| formula | space group | system | functional | mean nearest-neighbour distance [angstrom] | film thickness measured between the outermost atomic centers [angstrom] | shortest interatomic distance d_min [angstrom] |
|---|---|---|---|---|---|---|
| In3Al2P3As2 | R3m | (11-20) surface, 6.2 Å film | DFT-PBE | 2.481 | 4.976 | 2.332 |